{"compound": "a free-standing (001) film of 8 cation layers cut from non-polar orthorhombic (Pbcn) Hf0.5Zr0.5O2", "system": "indexed on a 5.0 × 5.7 × 5.2 Å cell, Hf and Zr in alternate planes, bare", "method": "r²SCAN+rVV10", "remark": "not checked against measurements", "specific surface energy (mean of both faces) [J/m²]": 1.9, "E_rel (reference: bulk monoclinic P21/c) [meV per cation]": 558.0, "parent bulk phase energy with the monoclinic (P21/c) bulk set to zero [meV per cation]": 131.8, "absolute electrostatic potential energy difference between the vacuum regions on either side of the slab [eV]": 0.00}
{"compound": "Pca2_1 ZrO₂ (001) slab in vacuum (6 cation layers)", "system": "polar axis c, at -1.5% biaxial strain, with 1 × (OH⁻ added on the positive face and H⁺ added on the negative face) per 26 Å² cell", "method": "PBEsol on r²SCAN+rVV10 geometries", "remark": "not checked against measurements", "specific surface energy (mean of both faces, relative to the equally strained crystal and free H2O at 0 K) [J/m²]": 1.2, "energy relative to the bulk monoclinic (P21/c) phase without strain and free H2O at 0 K [meV per cation]": 378.3, "energy of the corresponding bulk at the same strain with respect to unstrained monoclinic (P21/c) bulk [meV per cation]": 66.6}